DFT results

TASK on r2SCAN geometries predicts that rhombohedral InGaZnO4 (R3m) with Re substituting for 11.1% of the Ga (1.4×10²¹ dopants per cm³) (host crystal with unmixed Ga and Zn layers at its undoped r2SCAN lattice constants, regularly spaced neutral dopants on sites with mirror symmetry only, without spin-orbit effects) (remark: not checked against measurements; another form is close in energy, and other methods may prefer it) has a mean position of the minority-spin Re d resonance in the conduction band with respect to the valence band top of 4.99 eV, an E_min − E_VBM of the minority-spin Re d level in the conduction band of 4.60 eV, a maximum energy of the minority-spin Re d level within the conduction band above the VBM of 5.37 eV, a filling fraction of the minority-spin Re d level resonant with the conduction band of 0.0 % and a Re projection of the minority-spin Re d-like band in the CB of 71 %.